DFT results

Formula	System	Functional	Remark	Ga 2p3/2 binding energy (referenced to the vacuum level of the adsorbate-free surface, calibrated to one measured line) [eV]
clean β-Ga2O3(010) surface	surface Ga atom (bonded to 5 O; 1.7 Å below the adsorbate-free surface's top heavy atom) beside reacted GaEt3 (split into C4H10Ga (on O) and C2H5 (on Ga)), 0.73 nm⁻² coverage	HSE06 ΔSCF on r²SCAN+rVV10 geometries	its lab check passed, but had no case like this; the surface is metastable, as it has a lower form; its calibration, in a metal, may not carry over; other products may be lower	1123.63
bare GaN(10-10)	surface Ga atom (bonded to 3 N, and to F of the adsorbate; 0.1 Å below the adsorbate-free surface's top heavy atom; one of 2 alike) beside the adsorbed product of the step WF6 → WF5* + F*, coverage 1.01 per nm²	PBEsol ΔSCF on r²SCAN+rVV10 geometries	its lab check passed, but had no case like this; its calibration, in a metal, may not carry over; the product may have lower forms	1121.96